BEEF-vdW predicts that promethium aluminum oxide (PmAlO3) [#62] has a mean atomic volume of 10.9 Å³/atom.

r²SCAN+U predicts that magnesium nickel oxide (Mg3NiO4) [#8] has a compression modulus of 130 GPa.

r2SCAN gives protactinium germanide (Pa3Ge) [#221] a shear modulus G of 59 GPa and a Young's modulus E of 152 GPa.

r2SCAN predicts that Ga2Al7 intermetallic [#123] has a calculated density of 3.68 g cm⁻³, an energy relative to competing phases of 24 meV per atom, a cohesive energy Ec of 3.40 eV atom⁻¹ and an electronic density of states at the Fermi level N(EF) of 0.36 per eV per atom.